compound, symmetry, method, result, lab value
HfTiO4, "P21212, orthorhombic", GW (G0W0@r2SCAN), calculated direct band gap 4.53 eV; Z factor at the valence band edge 0.74; CBM quasiparticle weight Z 0.73; calculated Eg^SOC 4.53 eV; calculated Eg^dir (with SOC) 4.53 eV, "HfTiO4 (orthorhombic, Pbcn): optical gap = 3.42 eV (film, annealed, indirect allowed transition, XPS Hf:Ti 0.38:0.62, optical absorption)"
Cs2AgCuBr4Cl2, "I4/mmm, tetragonal", DFT-HSE06, calculated direct band gap 0.46 eV; calculated Eg^SOC 0.34 eV; calculated Eg^dir (with SOC) 0.45 eV, -